Simulation summary

With DFT-LDA, we obtain for InBi intermetallic (P21/m, #11) (remark: doubtful: it includes the strain energy of another functional's geometry) an energy relative to the P2/m ordering with 50% unlike pairs of 13.49 meV atom⁻¹.